Simulation summary

According to r²SCAN, calcium tungsten oxide (P2/c) has a particle elongation (Gibbs–Wulff construction) of 1.35, a Wulff shape flatness of 1.44, a relative area of the most exposed facet family in the Wulff construction of 33 %, a Wulff-averaged surface energy of 0.55 J m⁻², an E$_{form}$ (5 nm NP) of -2.782 eV atom⁻¹ and an equilibrium morphology sphericity of 0.86. At the r2SCAN+rVV10 level, neutral Vac$_\text{N}$ in AlGa$_2$N$_3$ (I$\bar{4}$m2) (N-rich regime) shows a ΔE$_f$ of 4.18 eV. At the r²SCAN level, Nb$_{11}$Ba$_4$RbO$_{22}$ (P4/mmm) shows a formation energy from the elements of -2.81 eV atom⁻¹. According to r²SCAN, the aluminum antimonate (1 1 0) surface (P$\bar{4}$2$_1$m) has an ionisation energy of 7.95 eV. At the r²SCAN level, RuTa$_3$ (P4/mmm) shows a crystal density of 15.91 g cm⁻³, an energy relative to competing phases of -28 meV/atom, a cohesive energy of the solid of 7.85 eV atom⁻¹ and an electronic DOS g(E$_F$) of 0.36 per eV per atom. According to r2SCAN+rVV10, Y$_5$SiTe$_4$ (I4/m) has a magnetic moment per atom of 0.00 Bohr magnetons per atom. According to r²SCAN, the (20-21) surface of Al4SiC4 (P63mc) (remark: may be polar) has an E$_{surf}$ of 1.85 J m⁻². According to HSE06, InMg$_2$BiO$_6$ (R3) has a theoretical E$_{gap}$ of 3.02 eV.